First-principles data

1. MgSc4Al5(101) slab [P4/mmm], 9.3 Å thick layer: HSEsol calculated band gap 0.0 eV
2. Sc3Ga, (10-10) surface slab, thickness ≈ 11 Å, Ti substituted for the outermost Sc: HSE06 total magnetic moment per atom 0.9 μ_B/atom